| formula | case | method | remark | result |
|---|---|---|---|---|
| the reaction Ir(CH2CH)(C2H4)(acac)* → Ir(CH2CH)(C2H4)* + acac* on Ir(100) | acac: acetylacetonate | harmonic transition-state theory on RPBE//rev-vdW-DF2 | the saddle has no imaginary mode on a rigid slab; the barrier may be too low, as DFT didn't follow the whole path | log10 of the forward rate constant in s⁻¹ (200 °C) 4.7; log10 of the forward rate constant in s⁻¹ (300 °C) 6.1; log10 of the forward rate constant in s⁻¹ (400 °C) 7.0; log10 of the backward rate constant in s⁻¹ (300 °C, per site at unit coverages) 0.6 |
| decomposition of surface-bound H2 to 2 surface-bound hydrogen atoms on Mo(110) already carrying 6.2 I per nm² | A = 1.12 nm² | harmonic transition-state theory on RPBE//rev-vdW-DF2 | the reactant is unbound in this method, so this means little | log10 of the forward rate constant in s⁻¹ (200 °C) 12.8; log10 of the forward rate constant in s⁻¹ (300 °C) 12.9; log10 of the forward rate constant in s⁻¹ (400 °C) 12.9 |
| reaction Rh(EtCp)(CO)2* → Rh(EtCp)(CO)* + CO* on Rh(111) precovered with 10.2 O per nm² | A = 1.57 nm² | harmonic transition-state theory on rev-vdW-DF2 | this method missed its lab check on clean surfaces' barriers; may be too fast, as any rise to the separated fragments isn't counted | log10 of the forward rate constant in s⁻¹ (200 °C) 9.9; log10 of the forward rate constant in s⁻¹ (300 °C) 10.4; log10 of the forward rate constant in s⁻¹ (400 °C) 10.8; log10 of the reaction probability per collision from the gas (300 °C, if the layer doesn't block it) 0.0 |